Calculated properties

Formula & Symmetry & Functional & Net magnetic moment [μB per atom] \\
\hline
BeThN$_{2}$ & #63 & DFT-r2SCAN & 0.00 \\